Simulation summary

Ti5Ru4Ga (P4/mmm), neutral Ru-on-Ga antisite, 40-atom cell / r²SCAN / density of states within about 0.4 eV of the Fermi level: 0.431 states/eV per atom
Ru3NbSi2 (P4/mmm, tetragonal), Ta substituting for Nb, 1 in 4 / SOGGA / density of states within about 0.4 eV of the Fermi level: 0.552 states/eV per atom
MoCu3Te4 (P-43m), neutral Te vacancy, 32-atom cell / PBEsol / density of states within about 0.4 eV of the Fermi level: 0.622 states/eV per atom
Co2LaBP (I4mm, tetragonal) / r²SCAN-L / density of states within about 0.4 eV of the Fermi level: 0.614 states/eV per atom
GaRuSc (P-62m, hexagonal), neutral Sc monovacancy, 27-atom cell / HSE06 / density of states within about 0.4 eV of the Fermi level: 0.388 states/eV per atom
SnPt2La5 (Fmmm, orthorhombic), Y substituting for La (3-fold site), 1 in 20 / HSE06 / density of states within about 0.4 eV of the Fermi level: 0.736 states/eV per atom
C14 Laves phase ScTc2 (P63/mmc) / vdW-DF3-opt1 / density of states within about 0.4 eV of the Fermi level: 0.943 states/eV per atom
Ru2BaGe2 (Fddd, orthorhombic), neutral Ru on the Ge site, 30-atom cell / HISS / density of states within about 0.4 eV of the Fermi level: 0.236 states/eV per atom
ordered PdTe1.25S0.75 (P3m1, trigonal), neutral Te monovacancy (site 2 of 5), 36-atom cell / LDA / density of states within about 0.4 eV of the Fermi level: 0.443 states/eV per atom
AgAuBaGe2 (I-4m2, tetragonal), neutral Au monovacancy, 25-atom cell / PBEsol / density of states within about 0.4 eV of the Fermi level: 0.395 states/eV per atom
HfGaAl2 (I4/mmm), Zn substituting for Al, 1 in 18 / r²SCAN / density of states within about 0.4 eV of the Fermi level: 0.305 states/eV per atom
Ge9S9AsSe8, atomically thin sheet, close pair / r²SCAN / density of states within about 0.4 eV of the Fermi level: 0.013 states/eV per atom